Computed values

Formula	Space group	Method	Shear modulus of elasticity [GPa]	Young's modulus (Y) [GPa]
tetragonal zirconium molybdenum germanide Zr4MoGe3	I4/mcm	LDA	78	202
rhombohedral tantalum iron aluminum antimonide Ta2Fe3AlSb	R3m	r²SCAN	124	310
monoclinic NaLiAl2TiSi3O12	P21	r²SCAN	32	83
orthorhombic scandium titanium germanide Sc3Ti2Ge3	Cmcm	r²SCAN	59	146
rhombohedral NaZnSnPS	R3m	r²SCAN+rVV10	25	64
rhombohedral Ca6Zr7Tc(BO3)14	R-3	r²SCAN	46	125
CdIn2GeP4	I-42m	r²SCAN+rVV10	36	93
monoclinic niobium rhodium telluride Nb4Rh17Te4	Cm	r²SCAN	74	187
cubic Sc3Sb5O12	I-43m	r²SCAN	45	114
CsAg2I3	P21	r²SCAN	5	14
trigonal Sc10C5Sb4HF	P3m1	r²SCAN	65	163
hexagonal WOs3Ir3 intermetallic	P63/m	r²SCAN	238	596
tetragonal bismuth iron oxide BiFeO4	I41md	r²SCAN+U	75	197
monoclinic CdF2·H2O	P21	r²SCAN+rVV10	20	55
hexagonal Hf3N2Te	P63/mmc	r²SCAN	103	261
ScThO3	Pnma	r²SCAN+rVV10	61	164
CuAl3PN5	P-421m	r²SCAN+rVV10	123	312
FeRh6B3	Cm	r²SCAN	66	182
Ba2Sr2SiTe2	I212121	r²SCAN+rVV10	20	49
tetragonal silver tungsten sulfide Ag4WS5	I-4	r²SCAN+rVV10	8	23
rhombohedral Tl3BaCdTa3O14	R-3m	GGA-PBEsol	64	167
cubic Fe2Pd intermetallic	Fd-3m	r²SCAN	86	221
tetragonal Ti2AuGa5 intermetallic	P4/mmm	r²SCAN	52	136
thortveitite-type In2Ge2O7	C2/m	r²SCAN	54	144